{"compound": "SrGa2Te4", "space_group": "Cccm", "system": "V_Sr⁰ defect, 28-atom cell", "method": "GGA-PBEsol", "calculated energy gap between occupied and unoccupied states [eV]": 0.000}
{"compound": "K2BaSnI6", "space_group": "R3, rhombohedral", "system": "Rb incorporated on the K sublattice (site 1 of 2), 1 in every 6 substituted", "method": "r²SCAN", "unit cell dimension a [Å]": 8.742, "lattice parameter c [Å]": 22.45, "mean distance between the dopant and its 6 nearest neighbours [Å]": 3.683, "lattice volume change on a per-atom basis [%]": 0.772}